First-principles data

tetragonal ZnNiP (space group P4/nmm, tetragonal), (101) surface plane, spin-restricted by r2SCAN → surface energy 0.92 J/m²
triclinic PbGe12Si11O48 (space group P1, triclinic) by r2SCAN → formation energy -2.26 eV per atom